{"compound": "Cu1 Hg1 Li1 S4 Si1", "space_group": "I-4", "method": "PET-MAD-S 1.6 (machine-learned potential)", "incompressibility [GPa]": 57}
{"compound": "Cl1 I2 In2 Na1", "space_group": "C2/c", "method": "DFT (PBEsol)", "incompressibility [GPa]": 19}
{"compound": "CrB-type NbB", "method": "vdW-DF3-opt2", "calculated band-gap energy [eV]": 0.0, "expt.": "band gap = 0 eV (B_f, a metal, no gap)"}
{"compound": "As1 Rh1 Se1", "space_group": "P2_13", "system": "under 5 GPa pressure", "method": "DFT (PBEsol)", "remark": "without LO-TO splitting", "maximum zone-center phonon frequency (no LO-TO splitting) [cm-1]": 292}
{"compound": "Al1 Li2 S3 Se1 Y1", "space_group": "Pm", "method": "M06-HF", "calculated minimum vertical band gap [eV]": 7.277}
{"compound": "As1 Ba1 O8 P1 Zr1", "space_group": "Cm", "method": "r2SCAN meta-GGA", "calculated band-gap energy [eV]": 4.8}
{"compound": "Lu1 Na1 Po1 Te1", "space_group": "R-3m", "system": "2/2 superlattice", "method": "r2SCAN meta-GGA", "mass density [g/cm^3]": 6.968, "average nearest-neighbor distance ⟨d_NN⟩ [angstrom]": 3.120, "lattice parameter a [angstrom]": 4.401, "c-axis length [angstrom]": 45.56, "average nearest-neighbor distance around Po (CN = 6) [angstrom]": 3.202, "average nearest-neighbor distance around Te (CN = 6) [angstrom]": 3.147}
{"compound": "Al2 C1 Te1", "space_group": "P-4m2", "method": "r2SCAN meta-GGA", "enthalpy of formation [eV per atom]": -0.2}
{"compound": "TaNi2Al", "space_group": "Fm-3m", "method": "r2SCAN meta-GGA", "mean density of states in a window of roughly ±0.2 eV centred on E_F [states/eV per atom]": 0.546, "average band velocity magnitude at E_F [10⁵ m/s]": 3.882}
{"compound": "In4AuSb5", "space_group": "R3m", "method": "PET-OMat-S (machine-learned potential)", "lowest q = 0 optical phonon frequency ν_opt (minus sign if imaginary) [cm-1]": 16.04}
{"compound": "Ca1 Mg3", "space_group": "Pm-3m", "method": "HSE06 hybrid DFT", "mean atomic volume [Å3/atom]": 27}
{"compound": "Cd1 Pb5 Se6", "space_group": "C2/m", "method": "r2SCAN meta-GGA", "enthalpy of formation [eV per atom]": -0.7}
{"compound": "Cu3 Ni1 Y4", "space_group": "P4/mmm", "method": "PET-OMat-S (machine-learned potential)", "G_VRH [GPa]": 30.93, "Young's modulus E in the Hill approximation [GPa]": 81.20, "single-crystal elastic constant C11 [GPa]": 109.4, "single-crystal elastic constant C12 [GPa]": 53.68, "single-crystal elastic constant C13 [GPa]": 54.24, "single-crystal elastic constant C33 [GPa]": 108.0}
{"compound": "Ba3 Ca1 O9 Ta2", "space_group": "P-3m1", "system": "+4.5% shear, axes [1-100] and [11-20]", "method": "rVV10", "calculated minimum vertical band gap [eV]": 3.336}
{"compound": "Ge1 Ir3 Pt3 Si2", "space_group": "P-62m", "method": "r2SCAN+SOC", "enthalpy of formation [eV per atom]": -0.2}
{"compound": "LaCeY6Ag4", "space_group": "I4/mmm", "method": "DFT (PBEsol)", "remark": "doubtful: the average over energy may be far from the value at the Fermi level itself, and can even change the other way", "mean density of states in a window of roughly ±0.4 eV centred on E_F [states/eV per atom]": 1.469}
{"compound": "As1 Bi1 Sr2 Zn1", "space_group": "Cmc2_1", "method": "DFT (PBEsol)", "enthalpy of formation [eV per atom]": -0.8}
{"compound": "Cd1 O2 Sr1", "space_group": "P3_121", "method": "HSE06 hybrid DFT", "calculated minimum vertical band gap [eV]": 2.859}
{"compound": "ordered Mg0.25Cd0.5Hg0.25S0.25Se0.75", "space_group": "Pm", "method": "SG4", "mean atomic volume [Å3/atom]": 27}
{"compound": "Al3 As4 In2 N1", "space_group": "Imm2", "method": "r2SCAN+rVV10", "enthalpy of formation [eV per atom]": -0.4}
{"compound": "2H-BaNiO3", "space_group": "P6_3/mmc", "method": "r2SCAN meta-GGA", "calculated band-gap energy [eV]": 1.7}
{"compound": "Ga2 N1 P1", "space_group": "R3m", "system": "under biaxial strain of +1.5% in the (0001) plane", "method": "HSE06 hybrid DFT", "mean atomic volume [Å3/atom]": 16}
{"compound": "Sc2HfS4", "space_group": "Cmmm", "method": "HSE06 hybrid DFT", "remark": "without LO-TO splitting", "maximum zone-center phonon frequency (no LO-TO splitting) [cm-1]": 352}
{"compound": "Au3 Ti2", "space_group": "C2/m", "method": "HSEsol", "calculated band-gap energy [eV]": 0.0}